Computed values

## tetragonal MgMn<sub>2</sub>O<sub>4</sub>
r²SCAN+U results
mass per unit volume: 4.30 g/cm³
formation energy ΔE<sub>cp</sub> relative to the most competing phases: -5 meV atom⁻¹

## cubic Cl<sub>6</sub>K<sub>2</sub>Ni (Fm-3m)
r²SCAN+rVV10 results
mass per unit volume: 2.75 g/cm³
formation energy ΔE<sub>cp</sub> relative to the most competing phases: -13 meV atom⁻¹
cohesive energy per atom: 3.10 eV per atom

## orthorhombic Na<sub>2</sub>PdS<sub>2</sub> (Cmc2<sub>1</sub>)
PBE results
mass per unit volume: 3.50 g/cm³
cohesive energy per atom: 3.25 eV per atom

## tetragonal GaTi<sub>2</sub> (I4/mcm)
PBE results
mass per unit volume: 5.48 g/cm³
formation energy ΔE<sub>cp</sub> relative to the most competing phases: 91 meV atom⁻¹
cohesive energy per atom: 4.71 eV per atom
total density of states (TDOS) at E<sub>F</sub>: 1.16 per eV per atom

## monoclinic B<sub>2</sub>BaF<sub>2</sub>O<sub>3</sub> (P2<sub>1</sub>)
r2SCAN results
mass per unit volume: 4.65 g/cm³
formation energy ΔE<sub>cp</sub> relative to the most competing phases: -10 meV atom⁻¹
cohesive energy per atom: 6.25 eV per atom

## orthorhombic FO<sub>5</sub>TiTlW (Ima2)
r2SCAN results
mass per unit volume: 6.42 g/cm³
cohesive energy per atom: 5.72 eV per atom

## Th2ONTe2 (Immm)
r2SCAN results
mass per unit volume: 8.73 g/cm³
formation energy ΔE<sub>cp</sub> relative to the most competing phases: 35 meV atom⁻¹
cohesive energy per atom: 6.29 eV per atom

## Si-III
r2SCAN results
mass per unit volume: 2.54 g/cm³
formation energy ΔE<sub>cp</sub> relative to the most competing phases: 187 meV atom⁻¹
total density of states (TDOS) at E<sub>F</sub>: 0.04 per eV per atom
experiment: density = 2.559 g/cm³ (Si-III (gamma), cubic, metastable, after pressure release)

## monoclinic Na<sub>4</sub>P<sub>2</sub>S<sub>6</sub> (C2/m)
r2SCAN results
mass per unit volume: 2.11 g/cm³
formation energy ΔE<sub>cp</sub> relative to the most competing phases: -51 meV atom⁻¹
cohesive energy per atom: 3.41 eV per atom

## orthorhombic CKN (Amm2)
r2SCAN results
mass per unit volume: 1.84 g/cm³
cohesive energy per atom: 4.76 eV per atom
experiment: CKN (Fm-3m): density = 1.56 g/cm³

## hexagonal Ho<sub>3</sub>In<sub>2</sub>Mg<sub>3</sub>Pd (P-62m)
r2SCAN results
mass per unit volume: 7.02 g/cm³
formation energy ΔE<sub>cp</sub> relative to the most competing phases: 7 meV atom⁻¹
total density of states (TDOS) at E<sub>F</sub>: 0.63 per eV per atom

## tetragonal BCo<sub>2</sub>Ni (I-4)
r2SCAN results
mass per unit volume: 8.44 g/cm³
cohesive energy per atom: 5.20 eV per atom
total density of states (TDOS) at E<sub>F</sub>: 0.631 per eV per atom